In the lab, AlN (P63mc) shows a work function of 4.7 eV. At the DFT-PBE level, the (110) surface of AlN (Fm-3m) (4.3 Å film) shows a work function of 4.4 eV. At the DFT-PBEsol level, the Ga₄AlN₃P₂(112̄0) surface (R3m, no. 160) (3.4-Å-thick slab) shows a calculated band gap of 2.3 eV.